Calculated properties

formula	symmetry	system	theory	remark	result
orthorhombic ordered Hg₀.₄Zn₀.₆S₀.₄Te₀.₆	Imm2	+1% uniaxial strain along [100]	PET-MAD-S 1.6 (machine-learned potential)	-	lowest optical phonon at the zone centre (negative if imaginary) 12.81 cm⁻¹
orthorhombic Mg₄Al	Immm	-	r2SCAN	-	density of states within about 0.2 eV of the Fermi level 0.370 states/eV per atom; shear modulus (Hill average) 27.91 GPa; Young's modulus (Hill average) 69.56 GPa; Poisson's ratio (Hill average) 0.246; longitudinal speed of sound in a polycrystal 6.514 km/s; transverse speed of sound in a polycrystal 3.781 km/s
triclinic ordered HfS₂Br₁.₅Cl₀.₅	P1	-	DD-r2SCANH	-	calculated band gap 3.30 eV
tetragonal InB₄P₄Sb	I-4	-	PET-OMat-S (machine-learned potential)	-	elastic constant C44 102.1 GPa; Poisson's ratio (Hill average) 0.205; Vickers hardness (empirical estimate) 12.85 GPa; longitudinal speed of sound in a polycrystal 7.213 km/s; transverse speed of sound in a polycrystal 4.391 km/s; elastic Debye temperature 583.1 K
monoclinic ordered BiTa₀.₅Nb₀.₅O₄	C2	-	r2SCAN+D3(BJ)	-	mean electron mass 1.40 electron masses
hexagonal TiZrWN₃	P-6	-	PBEsol	-	bulk modulus 303 GPa
tetragonal CoNiZnGa	I-4m2	-	PBEsol	without LO-TO splitting	top optical phonon 250 cm⁻¹
monoclinic Ta₆O	C2/m	at 5 GPa	r2SCAN	-	density of states within about 0.2 eV of the Fermi level 0.480 states/eV per atom
trigonal scandium oxysulfide (Sc₂O₂S)	P-3m1	-	PBEsol	-	elastic constant C13 97.48 GPa; elastic constant C33 246.4 GPa; elastic constant C44 95.90 GPa; Poisson's ratio (Hill average) 0.276; longitudinal speed of sound in a polycrystal 8.098 km/s; transverse speed of sound in a polycrystal 4.508 km/s
hexagonal NbIrGe	P-6m2	-	mBEEF	-	energy of formation -0.64 eV per atom
monoclinic ordered Hf₀.₅Ti₀.₅Se₂	P2/m	+1% biaxial strain in the (100) plane	r2SCAN	-	calculated smallest direct gap 0.304 eV
cubic Zr₃Te	Pm-3n	-	PBEsol	-	density of states within about 0.2 eV of the Fermi level 1.286 states/eV per atom; shear modulus (Hill average) 32.97 GPa; Young's modulus (Hill average) 89.88 GPa; elastic constant C11 197.5 GPa; elastic constant C12 65.42 GPa; elastic constant C44 19.88 GPa